First-principles data

formula	system	method	remark	binding energy E_b of the zinc 2p3/2 level with respect to the vacuum level of the surface without adsorbates (calibrated to one measured line) [eV]
hydroxylated (0001) surface of wurtzite ZnO with 5.6 bridging OH groups per nm²	surface Zn atom (bonded to 4 O; 1.3 Å below the adsorbate-free surface's top heavy atom; one of 2 alike) beside intact adsorbed BF3, adsorbate coverage of 0.92 per nm²	r²SCAN ΔSCF on r²SCAN+rVV10 geometries	its lab check passed, but had no case like this; the slab has an unscreened polarization field; the slab's own field lowers the top's lines by roughly 0.2 eV against the substrate's; its calibration, in a metal, may not carry over; a bond of the surface opens	1024.44